| compound | symmetry | theory | Debye temperature from elastic constants [K] |
|---|---|---|---|
| Ta2WMn | Pmma | PBEsol | 349.4 |
| Pb4Zn2Ba3 | C2/m | PET-OMAD-S (machine-learned potential) | 153.8 |